Computed values

At the a dielectric-dependent hybrid with spin–orbit coupling level, K<sub>0.5</sub>Ag<sub>0.5</sub>NbO<sub>3</sub>/K<sub>0.5</sub>Ag<sub>0.5</sub>Ta<sub>0.5</sub>Nb<sub>0.5</sub>O<sub>3</sub> on SrTiO<sub>3</sub>(001) shows a valence band offset E<sub>v</sub>(first layer) − E<sub>v</sub>(second layer) of 0.098 eV, a computed energy gap of the first layer of 2.588 eV and a computed energy gap of the second layer of 2.999 eV.
According to a dielectric-dependent hybrid with spin–orbit coupling, KTa0.25Nb0.75O3/LaGa0.5Sc0.5O3 on KTa0.25Nb0.75O3(001) has a valence band offset E<sub>v</sub>(first layer) − E<sub>v</sub>(second layer) of 0.094 eV, a computed energy gap of the first layer of 3.019 eV and a computed energy gap of the second layer of 6.514 eV.